Formula  Symmetry  Case  Theory  Remark  ΔE_OH* (RPBE) [eV]  ΔE_OOH* (RPBE) [eV]  Difference in adsorption energies ΔΔE_ads(OH − OOH) at the RPBE level [eV]
monoclinic Ag₃As₂O₇  P2₁/c  (201̄) slab, slab: large  RPBE  relaxed again to an a axis 14% longer than its try's  1.80  4.55  -2.75